{"formula": "Sr2CoTaO6", "sg": "Fm-3m", "xc": "r2SCAN+U", "me* (DOS) [m0]": 5.3, "Nc at 300 K [per cm³]": 3.1e+20, "splitting between the lowest and second-lowest conduction bands [eV]": 0.00, "hole effective mass [m0]": 4.1, "valence-band density-of-states effective mass [m0]": 17, "hole effective density of states (Nv) at 300 K [per cm³]": 1.8e+21}
{"formula": "Cs3RbCu2F9", "sg": "P-3m1", "xc": "r²SCAN", "me* (DOS) [m0]": 14, "Nc at 300 K [per cm³]": 1.3e+21, "energy difference from the first conduction band to the next with the same spin [eV]": 0.17, "hole effective mass [m0]": 43, "valence-band density-of-states effective mass [m0]": 16, "hole effective density of states (Nv) at 300 K [per cm³]": 1.6e+21}
{"formula": "YAm2TaO6", "sg": "P21/c", "xc": "r²SCAN", "me* (DOS) [m0]": 1.1, "Nc at 300 K [per cm³]": 2.8e+19, "energy difference from the first conduction band to the next with the same spin [eV]": 0.07, "hole effective mass [m0]": 18, "valence-band density-of-states effective mass [m0]": 16, "hole effective density of states (Nv) at 300 K [per cm³]": 1.7e+21}
{"formula": "CdZnSe2", "sg": "P3m1", "xc": "r2SCAN+rVV10", "me* (DOS) [m0]": 0.11, "Nc at 300 K [per cm³]": 9.6e+17, "splitting between the lowest and second-lowest conduction bands [eV]": 1.47, "hole effective mass [m0]": 0.99, "valence-band density-of-states effective mass [m0]": 1.6, "hole effective density of states (Nv) at 300 K [per cm³]": 5.2e+19}
{"formula": "RuPSe", "sg": "P21/c", "xc": "r²SCAN", "me* (DOS) [m0]": 1.8, "Nc at 300 K [per cm³]": 6.1e+19, "splitting between the lowest and second-lowest conduction bands [eV]": 0.22, "hole effective mass [m0]": 0.65, "valence-band density-of-states effective mass [m0]": 0.85, "hole effective density of states (Nv) at 300 K [per cm³]": 2e+19}
{"formula": "B2S3 (boron trisulfide)", "sg": "Cc", "xc": "r²SCAN", "me* (DOS) [m0]": 1.6, "Nc at 300 K [per cm³]": 5e+19, "splitting between the lowest and second-lowest conduction bands [eV]": 0.16, "hole effective mass [m0]": 1.1, "valence-band density-of-states effective mass [m0]": 2.1, "hole effective density of states (Nv) at 300 K [per cm³]": 7.8e+19}
{"formula": "NiGd2BaO5", "sg": "Immm", "xc": "r2SCAN+U", "me* (DOS) [m0]": 0.86, "Nc at 300 K [per cm³]": 2e+19, "energy difference from the first conduction band to the next with the same spin [eV]": 0.72, "hole effective mass [m0]": 1.7, "valence-band density-of-states effective mass [m0]": 2.7, "hole effective density of states (Nv) at 300 K [per cm³]": 1.1e+20}
{"formula": "triclinic N2H8Mo4O13", "xc": "r2SCAN+rVV10", "me* (DOS) [m0]": 11, "Nc at 300 K [per cm³]": 9.6e+20, "splitting between the lowest and second-lowest conduction bands [eV]": 0.02, "hole effective mass [m0]": 24, "valence-band density-of-states effective mass [m0]": 14, "hole effective density of states (Nv) at 300 K [per cm³]": 1.2e+21}
{"formula": "AgSb2", "sg": "P21/c", "xc": "r2SCAN+rVV10", "me* (DOS) [m0]": 0.48, "Nc at 300 K [per cm³]": 8.4e+18, "splitting between the lowest and second-lowest conduction bands [eV]": 0.00, "hole effective mass [m0]": 0.30, "valence-band density-of-states effective mass [m0]": 0.69, "hole effective density of states (Nv) at 300 K [per cm³]": 1.4e+19}
{"formula": "SmCa3Sb3", "sg": "Cc", "xc": "r2SCAN+rVV10", "me* (DOS) [m0]": 3.8, "Nc at 300 K [per cm³]": 1.9e+20, "splitting between the lowest and second-lowest conduction bands [eV]": 0.00, "hole effective mass [m0]": 0.27, "valence-band density-of-states effective mass [m0]": 0.28, "hole effective density of states (Nv) at 300 K [per cm³]": 3.7e+18}
{"formula": "Cs3Mg2CdF9", "sg": "P-3m1", "xc": "r²SCAN", "me* (DOS) [m0]": 0.66, "Nc at 300 K [per cm³]": 1.4e+19, "splitting between the lowest and second-lowest conduction bands [eV]": 3.06, "hole effective mass [m0]": 4.4, "valence-band density-of-states effective mass [m0]": 14, "hole effective density of states (Nv) at 300 K [per cm³]": 1.3e+21}
{"formula": "C5H5NO4S", "sg": "P212121", "xc": "r2SCAN+rVV10", "me* (DOS) [m0]": 9.8, "Nc at 300 K [per cm³]": 7.7e+20, "splitting between the lowest and second-lowest conduction bands [eV]": 0.00, "hole effective mass [m0]": 16, "valence-band density-of-states effective mass [m0]": 15, "hole effective density of states (Nv) at 300 K [per cm³]": 1.5e+21}